First-principles data

According to r2SCAN, a neutral Al vacancy in InAlN2 (P3m1) (36-atom cell, from the pure elements) has a defect formation energy of 8.72 eV.
According to PBE, a V_As^{×} center in Ga3AsSb2 (No. 156) (24-atom cell, μi = μi(pure element)) has a defect formation energy of 2.41 eV.
At the PBEsol level, a H_i^{×} center in TiVO4 (No. 65) (24-atom cell, μi = μi(pure element)) shows a defect formation energy of -0.11 eV.
At the PBE level, a V_Si^{×} center (site 3 of 9) in ordered Sn0.1Si0.9 (No. 8) (Sn-rich case, periodic cell with 30 atoms) shows a defect formation energy of 2.04 eV.
According to PBE+D3(BJ), a V_Mg^{×} center in C15 MgZn2 (Mg-rich case, periodic cell with 24 atoms) (remark: doubtful: it includes the strain energy of another functional's geometry) has a defect formation energy of 1.35 eV.
At the PBEsol level, a V_Pd^{×} center in PdZnAl4 (No. 166) (24-atom cell, μi = μi(pure element)) shows a defect formation energy of 3.18 eV.
At the PBEsol level, a V_Pd^{×} center in K2PdCl4 (No. 123) (28-atom cell, μi = μi(pure element)) shows a defect formation energy of 3.58 eV.
According to SevenNet-l3i5 (machine-learned potential), a V_Y^{×} center in YNbO4 (No. 13) (24-atom cell, μi = μi(pure element)) has a defect formation energy of 12.77 eV.
According to PBE, an O_i^{×} center in ScTaInC (No. 187) (32-atom cell, μi = μi(pure element)) (remark: doubtful: it includes the strain energy of another functional's geometry) has a defect formation energy of -3.33 eV.
At the r²SCAN+D3(BJ)-ATM level, a V_Ti^{×} center in C54 TiGe2 (No. 70) (Ge-rich case, periodic cell with 36 atoms) (remark: doubtful: it includes the strain energy of another functional's geometry) shows a defect formation energy of 2.14 eV.
At the LDA level, a W_Te^{×} center (site 2 of 3) in ordered WSe1.25Te0.75 (No. 6) (24-atom cell, μi = μi(pure element)) (remark: doubtful: it includes the strain energy of another functional's geometry) shows a defect formation energy of 5.06 eV.
According to PBE, a neutral Si vacancy in SrAg2Si2 (I4/mmm) (25-atom cell, from the pure elements) (remark: doubtful: it includes the strain energy of another functional's geometry) has a defect formation energy of 1.47 eV.
At the PBEsol level, a V_Nb^{×} center in TiNbSi4 (No. 38) (30-atom cell, μi = μi(pure element)) shows a defect formation energy of 1.85 eV.
As measured, C (graphite, P63/mmc) has a vacancy formation energy of 7 eV. According to r2SCAN, a neutral C vacancy in lonsdaleite (C) (P63/mmc) (72-atom cell, from the pure elements) has a defect formation energy of 6.38 eV.
According to TPSS, a V_S^{×} center (site 4 of 4) in Mo3ReS8 (No. 25) (24-atom cell, μi = μi(pure element)) (remark: doubtful: it includes the strain energy of another functional's geometry) has a defect formation energy of 1.63 eV.
At the PBEsol level, a neutral K vacancy in KCu4Se3 (P4/mmm) (32-atom cell, from the pure elements) shows a defect formation energy of 2.23 eV.
At the LDA level, a Mg_V^{×} center in MgV2O6 (No. 12) (27-atom cell, μi = μi(pure element)) (remark: doubtful: it includes the strain energy of another functional's geometry) shows a defect formation energy of 5.42 eV.
At the PBE+D3(BJ) level, a neutral O vacancy (next to 3 W) in NbWO4 (P-6m2) (24-atom cell, from the pure elements) shows a defect formation energy of 4.73 eV.
At the PBEsol level, a V_Sc^{×} center (site 2 of 2) in YSc2Al2N5 (No. 160) (40-atom cell, μi = μi(pure element)) shows a defect formation energy of 9.44 eV.
According to SevenNet-l3i5 (machine-learned potential), a neutral O vacancy in ZrSiO4 (F-43m) (24-atom cell, from the pure elements) has a defect formation energy of 5.77 eV.
According to SevenNet-l3i5 (machine-learned potential), a V_O^{×} center (site 4 of 6) in ordered Hf0.25Zr0.75O2 (No. 38) (24-atom cell, μi = μi(pure element)) has a defect formation energy of 6.02 eV.
At the LDA level, a neutral Ca vacancy in CaSi2 (P4332) (24-atom cell, Si-rich) (remark: doubtful: it includes the strain energy of another functional's geometry) shows a defect formation energy of 1.70 eV.
According to PET-OMat-S (machine-learned potential), a neutral In vacancy in rock-salt InN (Fm-3m) (32-atom cell, N-rich) has a defect formation energy of 3.70 eV.
At the PBE level, an O_i^{×} center in ordered Zr0.25Ti0.75O2 (No. 8) (36-atom cell, μi = μi(pure element)) (remark: doubtful: it includes the strain energy of another functional's geometry) shows a defect formation energy of 1.20 eV.